Q: What does DFT (PBEsol) give for V_Ga× in F6GaNb [R-3] (32-atom cell, from the pure elements)?
A: The ΔEf is 2.70 eV.

Q: What does optB86b-vdW give for As_Si in CaRhSi [P4/nmm] (1 in 8) (remark: doubtful: it includes the strain energy of another functional's geometry)?
A: The substitution energy E_sub is -0.06 eV.

Task: estimate the DFT (r2SCAN) result for a (010) film of MgOsO4 (about 13 Å thick ({110} on the underlying tetragonal axes), with Se for the outermost O) (remark: doubtful).
Answer: workfunction 5.34 eV

Task: estimate the hybrid DFT (HSE06) result for the (11-20) surface of HfZrAsP [P-6m2] (3.7 Å film).
Answer: workfunction 4.61 eV

Q: What does SG4 give for a (110)-cut slab of AlLa2Si (about 10 Å thick (on the ordered crystal's own axes))?
A: The electronic density of states near the Fermi level (within about 0.2 eV) is 0.735 states/eV per atom.

Q: What does HISS+SOC give for the (110) face of LiRhSnZr [F-43m] (6.8 Å film)?
A: The calculated bandgap energy is 0.21 eV.

Q: What does LAK give for As2OSi2 [Cmc2_1]?
A: The V/N is 21.2 Å^3/atom.

Q: What does DFT (LDA) give for Cu2HgSSe3Si [Cm]?
A: The calculated HOMO-LUMO gap is 0.087 eV.

Q: What does PET-OMat-S (machine-learned potential) give for IrPdW6 [Pm-3]?
A: The B0 is 277 GPa.

Task: estimate the hybrid DFT (HSE06) result for a (10-10)-cut slab of CoGa3Zr2 (about 9 Å thick (on the ordered crystal's own axes), with Sn for the outermost Ga).
Answer: electronic density of states near the Fermi level (within about 0.2 eV) 0.563 states/eV per atom

Task: estimate the DFT (PBEsol) result for the (11-20) face of Fe5Si [P-3m1] (5.9 Å film).
Answer: electronic density of states near the Fermi level (within about 0.2 eV) 0.875 states/eV per atom, degree of spin polarisation around EF -23.83 % and largest local magnetic moment (spin contribution) 2.479 μ_B

Task: estimate the DFT (PBEsol) result for Mo_Sn in Cu2HgSnTe4 [I-42m] (1 in 4) (remark: doubtful).
Answer: substitution energy E_sub 1.84 eV

Q: What does DFT (PBEsol) give for He_i× in Ag2Cu [P4/mmm] (24-atom cell)?
A: The electronic density of states near the Fermi level (within about 0.4 eV) is 0.257 states/eV per atom.

Q: What does hybrid DFT (HSE06) give for Zn_Mo in scheelite-type CaMoO4 [I4_1/a] (1 in 4) (remark: doubtful: it includes the strain energy of another functional's geometry)?
A: The substitution energy E_sub is 10.35 eV.

Q: What does HISS give for a neutral Zr vacancy in HfZrAl4 [F-43m] (24-atom cell)?
A: The electronic density of states near the Fermi level (within about 0.4 eV) is 0.306 states/eV per atom.

Task: estimate the DFT (r2SCAN) result for Mo_Ta× (site 3 of 3) in Mo3Ta5 [P4/mmm] (32-atom cell, Mo-rich).
Answer: ΔEf -0.32 eV